DFT results

According to PET-OMat-S (machine-learned potential), the orthorhombic Co4Cu (001) surface [Immm] (18.2 Å slab) has a γ_surf of 2.5 J m⁻².

At the PBEsol level, orthorhombic Na2Li2AgCl3Br2 [Imm2] shows an average ε_∞ of 3.378 and an orientationally averaged refractive index in the long-wavelength limit of 1.838.